Simulation summary

Formula & Space group & Case & Method & Result \\
\hline
LiCrSe$_{2}$ & R3m, no. 160 & - & mTASK & calculated E$_{g}$ 0.88 eV \\
Ti$_{2}$TaAl & Fm$\bar{3}$m, no. 225 & - & DFT-PBEsol & Debye temperature from elastic wave velocities 355.4 K \\
BeC2 & P42/mnm & - & LC-ωPBE & calculated E$_{g}$ 7.62 eV \\
CuInGeS$_{4}$ & I$\bar{4}$, no. 82 & under biaxial strain of +3% in the (100) plane & DFT (r2SCAN) & average volume per atom 23.0 A^3/atom \\